Calculated properties

oxygen vacancy near the a-HfO$_{2}$/a-In$_{3}$GaZn$_{2}$O$_{8}$ interface (distance to interface 1 = 1.7 Å, in a-In$_{3}$GaZn$_{2}$O$_{8}$, nearest neighbors 1 × Ga, 2 × In, 1 × Zn) was studied in TASK (remark: one site in one model; a metastable level in HSE06; the glass itself may hold the carrier; a nearby site is lower; a lower state of another sort isn't counted; a lower structure may be missing; the same calculation in HSE06 missed its lab check), where its E(+2/+1) − E$_{V}$, with E$_{V}$ of amorphous In$_{3}$GaZn$_{2}$O$_{8}$ equals 1.51 eV.